First-principles data

We ran optB88-vdW//rev-vdW-DF2 on the decomposition of surface-bound CH₃CH₂I to surface-bound C₂H₅ and I on Rh(111) with 3.0 coadsorbed PF₃ per nm² (cell cross-section 1.01 nm^2) (remark: not checked against measurements) and found that its reaction energy relative to isolated adsorbed species, without coadsorbate interactions is -1.18 eV.

When the reaction HCOOH* → HCO* + OH* on Ir(211) precovered with 12.8 F per nm² (1.09 nm² cell) is calculated with RPBE//rev-vdW-DF2 (remark: not checked against measurements; the layer rearranges into a higher form than its reference, and a lower one may exist), the reaction energy relative to isolated adsorbed species, without coadsorbate interactions is 1.82 eV.

We ran optB88-vdW//rev-vdW-DF2 on the reaction AlH(acac)* → Al(acac)* + H* on Al/Ru-terminated RuAl(110) (acac: acetylacetonate) (remark: this method puts whole depositions too far uphill) and found that its reaction energy relative to isolated adsorbed species, without coadsorbate interactions is 0.22 eV.